First-principles data

crystal; symmetry; functional; band center ε_4s − E_VBM of occupied As states [eV]; As 4p orbital occupancy per atom; band center ε_4p − E_VBM of occupied As states [eV]
Al8SbAs7; F-43m; r2SCAN meta-GGA; -10.90; 3.9; -2.73